{"formula": "Fe₅Si₃", "sg": "P6₃/mcm", "case": "Pd_Si, x_Pd = 16.7%", "xc": "AM05", "DOS within ~0.4 eV of E_F [states/eV per atom]": 0.854, "degree of spin polarisation around E_F [%]": -42.86, "net spin magnetic moment per cell [Bohr magnetons]": 18.92, "largest single-site spin moment (m_max) [Bohr magnetons]": 2.474}
{"formula": "V₂Sn₂SSe₇", "sg": "Cm", "case": "P_Se (site 5 of 7), x_P = 14.3%", "xc": "r2SCAN+D3(BJ)", "DOS within ~0.4 eV of E_F [states/eV per atom]": 0.488, "degree of spin polarisation around E_F [%]": 42.19, "net spin magnetic moment per cell [Bohr magnetons]": 2.499, "largest single-site spin moment (m_max) [Bohr magnetons]": 1.659}